First-principles data

Task: estimate the DD-RSH-CAM with spin-orbit coupling result for Hg3S2 (space group P3221).
Answer: calculated excess of the least direct gap over the band gap by DD-RSH-CAM 0.16 eV

Q: What does DD-RSH-CAM give for monazite-type CaO$_4$S?
A: The calculated excess of the least direct gap over the band gap by DD-RSH-CAM is 0.09 eV.

Q: What does DD-RSH-CAM with spin-orbit coupling give for AgI$_2$Na (space group #65)?
A: The calculated excess of the least direct gap over the band gap by DD-RSH-CAM is 0.00 eV.

Task: estimate the DD-RSH-CAM with spin-orbit coupling result for Pa2ZrO5S2 (space group P3m1).
Answer: calculated excess of the least direct gap over the band gap by DD-RSH-CAM 0.32 eV

Q: What does DD-RSH-CAM with spin-orbit coupling give for BeK$_4$Sb$_2$ (space group #166)?
A: The calculated excess of the least direct gap over the band gap by DD-RSH-CAM is 0.00 eV.

Q: What does DD-RSH-CAM with spin-orbit coupling give for CsCl-type ClTl?
A: The calculated excess of the least direct gap over the band gap by DD-RSH-CAM is 0.27 eV.

Q: What does DD-RSH-CAM with spin-orbit coupling give for LuBiO3 (space group Pnma)?
A: The calculated excess of the least direct gap over the band gap by DD-RSH-CAM is 0.00 eV.

Task: estimate the DD-RSH-CAM with spin-orbit coupling result for AlGa$_2$N$_3$ (space group #36).
Answer: calculated excess of the least direct gap over the band gap by DD-RSH-CAM 0.00 eV